| formula | space group | case | method | result | lab value |
|---|---|---|---|---|---|
| Zn3Cd2Te2O3 | P1 | - | r2SCAN+D3(BJ)-ATM | calculated min. direct gap 0.680 eV | - |
| GaInBaO4 | Imma | - | GW (G0W0 from HSE06) | calculated min. direct gap 3.680 eV | - |
| SnMg2O4 | Cmc21 | - | GW (G0W0 from HSE06) | calculated min. direct gap 5.453 eV | - |
| AuPS2 | Pm | - | HSE06+D3(BJ) | calculated min. direct gap 1.688 eV | - |
| rock-salt CdS | Fm-3m | +3.6% isotropic strain within the (111) plane | HSE06 | calculated min. direct gap 2.079 eV; total energy per atom referenced to zero strain 20.24 meV per atom; mean in-plane stress (negative in compression) 4.460 GPa | unstrained CdS (P63mc): band gap = 2.5 eV (298 K) |
| SiSeS | Pm | - | GLLB-SC | calculated min. direct gap 4.603 eV | - |
| TiSiO4 | Pmmm | - | HSE06 | calculated min. direct gap 2.910 eV | - |
| Ga4HgAs4Se | R3m | - | HSE06 | calculated min. direct gap 0.975 eV | - |